Calculated properties

Within DFT (LDA), Cu2ThSb2 (P-3m1) is found to have a C33 of 140.5 GPa, a C44 of 2.04 GPa and a Poisson's ratio (Hill) of 0.403.

Within DFT (PBEsol), Na2LiSb (P63/mmc) is found to have a C33 of 48.59 GPa, a C44 of 13.51 GPa, a Poisson's ratio (Hill) of 0.197, a polycrystalline longitudinal sound velocity of 4.048 km s⁻¹, a transverse elastic wave velocity in the polycrystal of 2.486 km s⁻¹ and a Debye temperature derived from elastic moduli of 278.0 K.

NbTi₂SiC₄ (P3m1, trigonal) was studied in DFT (PBEsol), where its C33 equals 285.8 GPa, its C44 equals 24.80 GPa, its Poisson's ratio (Hill) equals 0.381, its polycrystalline longitudinal sound velocity equals 7.569 km s⁻¹, its transverse elastic wave velocity in the polycrystal equals 3.321 km s⁻¹ and its Debye temperature derived from elastic moduli equals 481.0 K.

Ag₅In (R32, rhombohedral) was studied in DFT (PBEsol), where its C33 equals 185.9 GPa, its C44 equals 24.06 GPa, its Poisson's ratio (Hill) equals 0.384, its polycrystalline longitudinal sound velocity equals 3.756 km s⁻¹, its transverse elastic wave velocity in the polycrystal equals 1.633 km s⁻¹ and its Debye temperature derived from elastic moduli equals 212.1 K.

Within hybrid DFT (HSE06), IrCu3Ag2 (P-3m1) is found to have a C33 of 211.1 GPa, a C44 of 37.59 GPa, a Poisson's ratio (Hill) of 0.335, a polycrystalline longitudinal sound velocity of 4.252 km s⁻¹, a transverse elastic wave velocity in the polycrystal of 2.118 km s⁻¹ and a Debye temperature derived from elastic moduli of 291.8 K.

CdSnSeTe (R-3m) was studied in DFT (PBEsol), where its C33 equals 80.01 GPa, its C44 equals 32.23 GPa, its Poisson's ratio (Hill) equals 0.306, its polycrystalline longitudinal sound velocity equals 3.646 km s⁻¹, its transverse elastic wave velocity in the polycrystal equals 1.929 km s⁻¹ and its Debye temperature derived from elastic moduli equals 215.3 K.

Within DFT (PBEsol), Ca₄PdZn (P4/mmm, tetragonal) is found to have a C33 of 43.65 GPa, a C44 of 16.58 GPa, a Drude ħω_p (rms average over x, y and z) of 3.727 eV, a Drude ħω_p (ab-plane component) of 3.473 eV, a bare c-axis plasma frequency ωp,c of 4.189 eV and a ρ × λ (directional average) of 20.01 10⁻¹⁶ Ω m².

Within DFT (PBEsol), Zr2Ti2PbSb (I4mm) is found to have a C33 of 200.2 GPa, a C44 of 55.10 GPa, a Poisson's ratio (Hill) of 0.307, a polycrystalline longitudinal sound velocity of 4.812 km s⁻¹, a transverse elastic wave velocity in the polycrystal of 2.537 km s⁻¹ and a Debye temperature derived from elastic moduli of 308.6 K.

YPtAs (P6₃mc, hexagonal) was studied in DFT (PBEsol), where its C33 equals 122.9 GPa, its C44 equals 46.34 GPa, its Poisson's ratio (Hill) equals 0.330, its polycrystalline longitudinal sound velocity equals 4.234 km s⁻¹, its transverse elastic wave velocity in the polycrystal equals 2.131 km s⁻¹ and its Debye temperature derived from elastic moduli equals 263.5 K.

Within hybrid DFT (HSE06), Zr₂PdAl₃ (R-3m, rhombohedral) is found to have a C33 of 263.0 GPa, a C44 of 76.29 GPa, a Poisson's ratio (Hill) of 0.240, a polycrystalline longitudinal sound velocity of 6.457 km s⁻¹, a transverse elastic wave velocity in the polycrystal of 3.775 km s⁻¹ and a Debye temperature derived from elastic moduli of 481.9 K.

Within DFT (PBEsol), Ba₂SeF₂ (I4/mmm, tetragonal) is found to have a C33 of 81.88 GPa, a C44 of 14.15 GPa, a Poisson's ratio (Hill) of 0.310, a polycrystalline longitudinal sound velocity of 3.660 km s⁻¹, a transverse elastic wave velocity in the polycrystal of 1.919 km s⁻¹ and a Debye temperature derived from elastic moduli of 223.1 K.

Within DFT (r2SCAN), Au₅Ni (P4/mmm, tetragonal) is found to have a C33 of 176.8 GPa, a C44 of 39.06 GPa, a Poisson's ratio (Hill) of 0.418, a polycrystalline longitudinal sound velocity of 3.346 km s⁻¹, a transverse elastic wave velocity in the polycrystal of 1.253 km s⁻¹ and a Debye temperature derived from elastic moduli of 166.9 K.

Within hybrid DFT (HSE06), InSiO₃ (P-31m, trigonal) is found to have a C33 of 188.7 GPa, a C44 of 45.09 GPa, a max. Γ phonon freq. (computed cell) of 895.0 cm⁻¹, a Poisson's ratio (Hill) of 0.303, a polycrystalline longitudinal sound velocity of 6.766 km s⁻¹ and a transverse elastic wave velocity in the polycrystal of 3.598 km s⁻¹.

Within DFT (PBEsol), LaAuZn₂Sn (I4mm, tetragonal) is found to have a C33 of 106.3 GPa, a C44 of 31.37 GPa, a Drude ħω_p (rms average over x, y and z) of 4.824 eV, a Drude ħω_p (ab-plane component) of 4.795 eV, a bare c-axis plasma frequency ωp,c of 4.880 eV and a ρ × λ (directional average) of 15.21 10⁻¹⁶ Ω m².

NbTaC2 (P4mm) was studied in DFT (PBEsol), where its C33 equals 753.1 GPa, its C44 equals 176.4 GPa, its Poisson's ratio (Hill) equals 0.225, its polycrystalline longitudinal sound velocity equals 7.477 km s⁻¹, its transverse elastic wave velocity in the polycrystal equals 4.452 km s⁻¹ and its Debye temperature derived from elastic moduli equals 660.2 K.

Ir₃Li (P4/mmm, tetragonal) was studied in DFT (PBEsol), where its C33 equals 67.36 GPa, its C44 equals 136.9 GPa, its Drude ħω_p (rms average over x, y and z) equals 6.497 eV, its Drude ħω_p (ab-plane component) equals 6.951 eV, its bare c-axis plasma frequency ωp,c equals 5.478 eV and its ρ × λ (directional average) equals 7.132 10⁻¹⁶ Ω m².

GeBiSe₃ (P-31m, trigonal) was studied in HSE06+D3(BJ), where its C33 equals 38.32 GPa, its C44 equals 13.54 GPa, its max. Γ phonon freq. (computed cell) equals 335.1 cm⁻¹ and its Poisson's ratio (Hill) equals 0.272.

Within DFT (PBEsol), ZrTiCSe (P-6m2, hexagonal) is found to have a C33 of 322.5 GPa, a C44 of 145.6 GPa, a Poisson's ratio (Hill) of 0.216, a polycrystalline longitudinal sound velocity of 7.059 km s⁻¹, a transverse elastic wave velocity in the polycrystal of 4.250 km s⁻¹ and a Debye temperature derived from elastic moduli of 573.8 K.

Rb2KTcO4 (I-4) was studied in DFT (PBEsol), where its C33 equals 26.87 GPa, its C44 equals 10.34 GPa, its Poisson's ratio (Hill) equals 0.333, its polycrystalline longitudinal sound velocity equals 3.441 km s⁻¹, its transverse elastic wave velocity in the polycrystal equals 1.720 km s⁻¹ and its Debye temperature derived from elastic moduli equals 212.0 K.

YZrBi (I4/mmm, tetragonal) was studied in hybrid DFT (HSE06), where its C33 equals 154.2 GPa, its C44 equals 44.75 GPa, its Poisson's ratio (Hill) equals 0.273, its polycrystalline longitudinal sound velocity equals 4.062 km s⁻¹, its transverse elastic wave velocity in the polycrystal equals 2.271 km s⁻¹ and its Debye temperature derived from elastic moduli equals 252.9 K.

CaInAlSe₄ (I-4, tetragonal) was studied in DFT (PBEsol), where its C33 equals 17.61 GPa, its C44 equals 11.40 GPa, its Poisson's ratio (Hill) equals 0.312, its polycrystalline longitudinal sound velocity equals 2.867 km s⁻¹, its transverse elastic wave velocity in the polycrystal equals 1.498 km s⁻¹ and its Debye temperature derived from elastic moduli equals 165.3 K.

Sc₂Zr₂Ag (I4/mmm, tetragonal) was studied in DFT (PBEsol), where its C33 equals 109.1 GPa, its C44 equals 53.12 GPa, its Poisson's ratio (Hill) equals 0.318, its polycrystalline longitudinal sound velocity equals 4.713 km s⁻¹, its transverse elastic wave velocity in the polycrystal equals 2.433 km s⁻¹ and its Debye temperature derived from elastic moduli equals 293.0 K.

Within DFT (PBEsol), NaCdP (P-6m2, hexagonal) is found to have a C33 of 38.51 GPa, a C44 of 2.48 GPa and a Poisson's ratio (Hill) of 0.366.

Within DFT (PBEsol), TiAu₄Al₃ (P4/mmm, tetragonal) is found to have a C33 of 191.8 GPa, a C44 of 41.84 GPa, a Poisson's ratio (Hill) of 0.393, a polycrystalline longitudinal sound velocity of 4.036 km s⁻¹, a transverse elastic wave velocity in the polycrystal of 1.694 km s⁻¹ and a Debye temperature derived from elastic moduli of 226.2 K.